We ran DFT-r2SCAN on ordered Mg0.25Cd0.75O (space group P-43m) and found that its largest thickness-shear coupling k² is 19.3 %, its highest e31,f under substrate clamping is 1.04 C/m² and its (e31,f²/ε)_max is 12.1 GPa.
We ran r2SCAN+rVV10 and r2SCAN on Bi2OSe2 (space group Cmc2_1) and found that its largest thickness-shear coupling k² is 6.4 %, its highest e31,f under substrate clamping is 0.82 C/m² and its (e31,f²/ε)_max is 2.3 GPa.
We ran DFT-r2SCAN on K5La4Si4O16F (space group I-4) and found that its largest thickness-shear coupling k² is 0.1 %, its highest e31,f under substrate clamping is 0.17 C/m² and its (e31,f²/ε)_max is 0.25 GPa.
We ran r2SCAN+U and HSE06 on TaNiBiO6 (space group P4_2nm) and found that its largest thickness-shear coupling k² is 3.7 %, its highest e31,f under substrate clamping is 0.96 C/m² and its (e31,f²/ε)_max is 4.5 GPa.
When AgNO3 (space group R3c) is calculated with DFT-r2SCAN, the largest thickness-shear coupling k² is 10.6 %, the highest e31,f under substrate clamping is 0.46 C/m² and the (e31,f²/ε)_max is 3.2 GPa.
We ran DFT-r2SCAN on InP4N7 (space group Pmn2_1) and found that its largest thickness-shear coupling k² is 0.5 %, its highest e31,f under substrate clamping is 0.64 C/m² and its (e31,f²/ε)_max is 3.1 GPa.
We ran DFT-r2SCAN on CuGa5S8 (space group P-42m) and found that its largest thickness-shear coupling k² is 0.4 %, its highest e31,f under substrate clamping is 0.12 C/m² and its (e31,f²/ε)_max is 0.17 GPa.
When EuB4O7 (space group Pmn21) is calculated with r2SCAN and HSE06, the largest thickness-shear coupling k² is 1.2 %, the highest e31,f under substrate clamping is 0.67 C/m² and the (e31,f²/ε)_max is 5.2 GPa.
We ran DFT-r2SCAN on wurtzite-stannite HgCu2GeS4 and found that its largest thickness-shear coupling k² is 1.9 %, its highest e31,f under substrate clamping is 0.44 C/m² and its (e31,f²/ε)_max is 1.4 GPa.
When Ag2NiGeS4 (space group P1) is calculated with r2SCAN and PBEsol+U, the largest thickness-shear coupling k² is 6.0 %, the highest e31,f under substrate clamping is 0.50 C/m² and the (e31,f²/ε)_max is 2.1 GPa.
We ran DFT-r2SCAN on CaTiS3O12 (space group R3c) and found that its largest thickness-shear coupling k² is 0.5 %, its highest e31,f under substrate clamping is 0.19 C/m² and its (e31,f²/ε)_max is 0.33 GPa.
We ran DFT-r2SCAN on β-LaSc3(BO3)4 (space group R32) and found that its largest thickness-shear coupling k² is 15.1 %, its highest e31,f under substrate clamping is 1.71 C/m² and its (e31,f²/ε)_max is 23.7 GPa.
When GaTiSbO6 (space group P42nm) is calculated with DFT-r2SCAN, the largest thickness-shear coupling k² is 0.2 %, the highest e31,f under substrate clamping is 0.35 C/m² and the (e31,f²/ε)_max is 0.66 GPa.
When BaSrMgSi2O7 (space group P21) is calculated with DFT-r2SCAN, the largest thickness-shear coupling k² is 0.4 %, the highest e31,f under substrate clamping is 0.18 C/m² and the (e31,f²/ε)_max is 0.49 GPa.
When Ba4CaCu2O9C (space group Amm2) is calculated with DFT-r2SCAN (remark: Its Cu is formally divalent, but has no moment here. Opposed spins weren't tried, and may lie lower and have a far wider gap, so this state and its values may be false), the largest thickness-shear coupling k² is 0.0 %, the highest e31,f under substrate clamping is 0.13 C/m² and the (e31,f²/ε)_max is 0.11 GPa.
When ordered In0.75Al0.25Sb (space group P-43m) is calculated with r2SCAN+rVV10 and r2SCAN, the largest thickness-shear coupling k² is 0.3 %, the highest e31,f under substrate clamping is 0.10 C/m² and the (e31,f²/ε)_max is 0.1 GPa.
We ran DFT-r2SCAN on CuBSe2 (space group Pna2_1) and found that its largest thickness-shear coupling k² is 0.2 %, its highest e31,f under substrate clamping is 0.15 C/m² and its (e31,f²/ε)_max is 0.26 GPa.
When AlNi2YSr2O7 (space group Ima2) is calculated with r2SCAN+U and HSE06, the largest thickness-shear coupling k² is 0.9 %, the highest e31,f under substrate clamping is 0.50 C/m² and the (e31,f²/ε)_max is 1.7 GPa.
When SnZnAg2S4 (space group I-4) is calculated with DFT-r2SCAN, the largest thickness-shear coupling k² is 6.4 %, the highest e31,f under substrate clamping is 0.39 C/m² and the (e31,f²/ε)_max is 1.8 GPa.
We ran DFT-r2SCAN on LaCaSrSbO6 (space group Pc) and found that its largest thickness-shear coupling k² is 0.8 %, its highest e31,f under substrate clamping is 0.37 C/m² and its (e31,f²/ε)_max is 0.89 GPa.
When Al2La2GeS8 (space group Cmc2_1) is calculated with DFT-r2SCAN, the largest thickness-shear coupling k² is 3.6 %, the highest e31,f under substrate clamping is 0.34 C/m² and the (e31,f²/ε)_max is 0.9 GPa.
We ran DFT-r2SCAN on ordered Ba0.75Sr0.25MoO4 (space group P1) and found that its largest thickness-shear coupling k² is 0.3 %, its highest e31,f under substrate clamping is 0.11 C/m² and its (e31,f²/ε)_max is 0.13 GPa.
We ran r2SCAN+U and HSE06 on MgZnNiTi3O9 (space group P3) and found that its largest thickness-shear coupling k² is 0.1 %, its highest e31,f under substrate clamping is 0.20 C/m² and its (e31,f²/ε)_max is 0.2 GPa.
We ran r2SCAN+rVV10 and r2SCAN on In4CdP4S (space group R3m) and found that its largest thickness-shear coupling k² is 0.3 %, its highest e31,f under substrate clamping is 0.13 C/m² and its (e31,f²/ε)_max is 0.2 GPa.
We ran DFT-r2SCAN on BaPdTeO6 (space group P312) and found that its largest thickness-shear coupling k² is 2.7 %, its highest e31,f under substrate clamping is 0.52 C/m² and its (e31,f²/ε)_max is 2.7 GPa.
When ordered CuAlTe0.5S1.5 (space group C2) is calculated with DFT-r2SCAN, the largest thickness-shear coupling k² is 0.3 %, the highest e31,f under substrate clamping is 0.13 C/m² and the (e31,f²/ε)_max is 0.2 GPa.
When NdP3O9·3H2O (space group P-6) is calculated with DFT-r2SCAN, the largest thickness-shear coupling k² is 2.3 %, the highest e31,f under substrate clamping is 0.22 C/m² and the (e31,f²/ε)_max is 0.87 GPa.
When BaFeTeO6 (space group P312) is calculated with r2SCAN+U and HSE06, the largest thickness-shear coupling k² is 5.6 %, the highest e31,f under substrate clamping is 0.81 C/m² and the (e31,f²/ε)_max is 4.7 GPa.
When wurtzite MgSe is calculated with r2SCAN+rVV10 and r2SCAN, the largest thickness-shear coupling k² is 6.8 %, the highest e31,f under substrate clamping is 0.43 C/m² and the (e31,f²/ε)_max is 2.9 GPa.
We ran DFT-r2SCAN on NbY3O7 (space group C222_1) and found that its largest thickness-shear coupling k² is 0.6 %, its highest e31,f under substrate clamping is 0.62 C/m² and its (e31,f²/ε)_max is 1.3 GPa.
We ran r2SCAN and HSE06 on GdBiO3 (space group Cm) and found that its largest thickness-shear coupling k² is 21.5 %, its highest e31,f under substrate clamping is 1.04 C/m² and its (e31,f²/ε)_max is 6.5 GPa.
When ordered CuIn0.5Al0.5S2 (space group I-42m) is calculated with DFT-r2SCAN, the largest thickness-shear coupling k² is 1.8 %, the highest e31,f under substrate clamping is 0.26 C/m² and the (e31,f²/ε)_max is 0.8 GPa.